| Crystal | System | Functional | Remark | ²⁹Si principal hyperfine coupling constant (smallest in magnitude) [MHz] | ²⁹Si A-tensor principal component of second-largest magnitude [MHz] | Largest-magnitude principal component of A(²⁹Si) [MHz] |
|---|---|---|---|---|---|---|
| 3C-silicon carbide | pair made of silicon-site phosphorus and a silicon vacancy defect, 3C polytype, charge -1, spin 1, about Cs symmetry, nucleus: Si with 4 C at 1.82 to 1.92 Å, 1.82 Å from the atom with the most spin, mean of 2 alike | HSE06 | the isotropic part lacks core polarization | 11.5 | 12.5 | 13.2 |
| silicon (Si) | pair made of gold at a substitutional site and sulfur at a substitutional site, charge 0, spin 1/2, about Cs symmetry, nucleus: Si with 4 Si at 2.36 to 2.37 Å, 3.8 Å from the atom with the most spin, mean of 2 alike | HSE06 | the isotropic part lacks core polarization | -21.8 | -23.6 | -34.6 |
| beta-silicon nitride | pair made of silicon-site germanium and silicon-site germanium, charge -1, spin 1/2, about C1 symmetry, nucleus: Si with 4 N at 1.65 to 1.74 Å, 3.02 Å from the atom with the most spin | HSE06 | this charge is never the stable one; the isotropic part lacks core polarization | -36.9 | -37.0 | -50.0 |